1. SnW2Te3SSe2, 2D slab: r2SCAN+rVV10 (remark: doubtful) N(E) within ~0.4 eV of E_F 0.319 states/eV per atom